RuSrSi3 (100) surface (I4mm, tetragonal), 4.2 Å film by MGGAC => work function 3.7 eV
AlNiTi2 (100) surface (I4/mmm, tetragonal), 8.2 Å film by LDA => work function 4.1 eV
AlPt5 (110) surface (P4/mmm, tetragonal), 5.9 Å film by PBEsol => work function 5.4 eV
PdY2Ge2 (100) surface (P4/mbm, tetragonal), 13.5 Å film by r2SCAN+SOC => work function 3.2 eV
Sc6PtCu5 (Cmmm), (010) surface, 20.5 Å film by rMS-RPBEl => work function 3.4 eV
ZnPt6La2, (0001)-oriented film, about 12 Å thick (on the ordered crystal's own axes), with Ir for the outermost Pt by vdW-DF-cx => work function 5.4 eV
NbZrN (100) surface (P4/nmm, tetragonal), 4.9 Å film by HSE06 => work function 3.1 eV
AlPtCoIr (110) surface (P4mm, tetragonal), 5.9 Å film by LDA => work function 5.0 eV
Ru2MoZr3Si3 (010) surface (Amm2, orthorhombic), 17.7 Å film by PBEsol => work function 4.0 eV
Cu4AgNi (11-20) surface (P-3m1, trigonal), 7.8 Å film by vdW-DF-C09 => work function 4.3 eV
Cu2HfSi2 (100) surface (I4/mmm, tetragonal), 3.7 Å film by HSE06 => work function 4.3 eV
SnNi6TeSe (100) surface (I4mm, tetragonal), 5.6 Å film by r2SCAN (remark: doubtful: the cells may differ in a second way, such as a distortion that only some of them made, so their differences needn't come from the stated change) => work function 4.6 eV
Ga2Mg (0001) surface (P6_3/mmc, hexagonal), 3.4 Å film by r2SCAN => work function 4.3 eV
Al5PdRh4 (110) surface (P4/mmm, tetragonal), 8.3 Å film by rev-vdW-DF2 => work function 5.0 eV
SnRh2Ba (10-10) surface (P6_3/mmc, hexagonal), 7.9 Å film by r2SCAN => work function 3.1 eV
GaAu4Hf, (100)-oriented film, about 7 Å thick ({110} on the underlying tetragonal axes), with Pd for the outermost Au by HSE06 => work function 4.3 eV